Computed values

rhombohedral rhodium palladium telluride (RhPd₃Te₆) in R3, selenium at the tellurium position (site 2 of 2), 1 in 18 / r2SCAN meta-GGA (remark: doubtful: it relaxed to a cell whose proportions differ from the given one's by over 8%) / substitution energy 0.07 eV
orthorhombic C1 N2 Pb1 in Pnma, 2D slab, 2 layers / r2SCAN+rVV10 / VBM depth below vacuum 4.68 eV
Ba3YNb2O9 in P-3m1, neutral Y interstitial, 30-atom cell / HSE06 hybrid DFT (remark: doubtful: the run may have ended in a false, metastable or unconverged electronic or spin state) / DOS within ~0.4 eV of EF 0.208 states/eV per atom
tetragonal intermetallic HfPd₅Zn in P4/mmm / BEEF-vdW / DOS within ~0.4 eV of EF 0.495 states/eV per atom
trigonal intermetallic YIrBi in P31m / r2SCAN meta-GGA / a-axis lattice constant 7.613 Å / c-axis lattice parameter 4.016 Å
trigonal potassium lithium lutetium antimonide (KLi₂LuSb₂) in P3̄m1, (112̄0)-oriented surface, 4.6 Å film / HSE06 hybrid DFT / E_surf 0.53 J/m²
tetragonal As1 Mn1 O1 Zn1 in P4/nmm / r2SCAN+rVV10 / largest local magnetic moment (spin contribution) 3.869 Bohr magnetons
SnSeTe in C2/m, (100) surface, 5.8 Å film / rMGGAC / electron affinity 5.17 eV